Simulation summary

BeCd3O4 (Pmn21), Cu atom occupying a Cd lattice site (Cu_Cd) (site 2 of 2), 1 in every 12 substituted by r²SCAN => substitution energy 1.58 eV
Cd3Zn3Se2Te4 (P3m1), In atom occupying a Zn lattice site (In_Zn) (site 2 of 3), 1 in every 9 substituted by vdW-DF3-opt2 (remark: doubtful: it includes the strain energy of another functional's geometry) => substitution energy 0.84 eV
Cd5Zn3Se6Te2 (R3m), In substituting for Zn (site 1 of 3), 1 in 9 by r2SCAN+D3(BJ)-ATM (remark: doubtful: it includes the strain energy of another functional's geometry) => substitution energy 0.70 eV
Fr2WOCl5 (I4mm), S atom occupying an O lattice site (S_O), 1 in every 4 substituted by r²SCAN => substitution energy 2.48 eV
TaW2Mo3 (P4/mmm), vanadium atom occupying a Ta lattice site, 1 in every 4 substituted by r2SCAN-L (remark: doubtful: it includes the strain energy of another functional's geometry) => substitution energy 0.29 eV
Y2ZnAl (Fm-3m), Ag atom occupying a Zn lattice site (Ag_Zn), 1 in every 8 substituted by r2SCAN+D3(BJ)-ATM => substitution energy 0.23 eV
KScS2 (R-3m), P atom occupying a S lattice site (P_S), 1 in every 14 substituted by r²SCAN => substitution energy 3.41 eV
Hg2Zn5S6Te (R3m), Bi atom occupying a S lattice site (Bi_S) (site 2 of 6), 1 in every 18 substituted by r²SCAN => substitution energy 1.96 eV
Nb3Te4 (P63/m), Cu atom occupying a Nb lattice site (Cu_Nb), 1 in every 12 substituted by r2SCAN+D3(BJ) => substitution energy 1.47 eV
FeAl6 (Cmcm), Ga atom occupying an Al lattice site (Ga_Al) (site 2 of 3), 1 in every 24 substituted by LDA (remark: doubtful: it includes the strain energy of another functional's geometry) => substitution energy 0.14 eV
Y6Bi2Sb3Te (P-1), In substituting for Sb (site 1 of 2), 1 in 9 by HSE => substitution energy 2.32 eV
Ti4Co7Ge6 (Im-3m), Sc atom occupying a Ti lattice site (Sc_Ti), 1 in every 8 substituted by PET-OMat-S (machine-learned potential) => substitution energy -0.47 eV
gallium(III) sulfide, Co atom occupying a Ga lattice site (Co_Ga) (6-fold site) in a sheet, 1 in every 16 substituted by GGA-PBEsol => substitution energy 0.60 eV
KCu2NbSe4 (Pm), As atom occupying a Se lattice site (As_Se) (next to 1 Cu and 1 Nb), 1 in every 16 substituted by PET-OMat-S (machine-learned potential) => substitution energy 1.79 eV
LaAg4Zn (F-43m), Ni atom occupying an Ag lattice site (Ni_Ag), 1 in every 16 substituted by PET-OMat-S (machine-learned potential) => substitution energy 0.34 eV
Ti3Mn8Ga (P3m1), Hf substituting for Ti (next to 12 Mn and 4 Ti), 1 in 9 by GGA-PBEsol => substitution energy 0.19 eV
Cu3SbSe4 (P-43m), P atom occupying a Se lattice site (P_Se), 1 in every 16 substituted by r2SCAN+SOC (remark: doubtful: it includes the strain energy of another functional's geometry) => substitution energy 0.67 eV
Li2NiO6I (R3), Cu substituting for Ni, 1 in 4 by LDA (remark: doubtful: it includes the strain energy of another functional's geometry) => substitution energy 1.18 eV
Ba3PtAs4 (C2/m), Co atom occupying a Pt lattice site (Co_Pt), 1 in every 5 substituted by r²SCAN (remark: doubtful) => substitution energy 1.06 eV
stannite Ag2CdGeSe4 (I-42m), Hg atom occupying an Ag lattice site (Hg_Ag), 1 in every 8 substituted by SevenNet-l3i5 (machine-learned potential) => substitution energy -0.10 eV
MgCd2SSe2 (Cm), Te atom occupying a Se lattice site (Te_Se) (site 4 of 4), 1 in every 12 substituted by MACE-MPA-0 (machine-learned potential) => substitution energy 0.62 eV
MnFe2ZnN (P4/mmm), Ni atom occupying a Fe lattice site (Ni_Fe), 1 in every 12 substituted by r²SCAN (remark: doubtful) => substitution energy -0.21 eV
CdSnPAs (P1), S atom occupying a P lattice site (S_P), 1 in every 10 substituted by PET-OMat-S+D3(BJ) (machine-learned potential) => substitution energy -0.62 eV
pyrite-type tin dioxide (Pa-3), Na atom occupying a Sn lattice site (Na_Sn), 1 in every 8 substituted by GGA-PBEsol => substitution energy 6.44 eV